Computed values

With transition-state theory on rev-vdW-DF2//r²SCAN+rVV10, we obtain for the reaction O-H* + HfCl4 → O-HfCl3* + HCl on methylated amorphous SiO2 (a model of SiOCH), with 2.8 Si-CH3 and 1.4 OH per nm² (1.45 nm² cell, gas at 10 Pa) (remark: this method missed its lab check on sticking probabilities; one patch of a glass that a learned potential made; the slab may have a lower form) a log10(net TOF / s⁻¹) at 150 °C, without competing reactions of 2.7, a log10(net TOF / s⁻¹) at 250 °C, without competing reactions of 2.1, a log10(net TOF / s⁻¹) at 350 °C, without competing reactions of 1.7 and a log10(net TOF / s⁻¹) at 450 °C, without competing reactions of 1.4.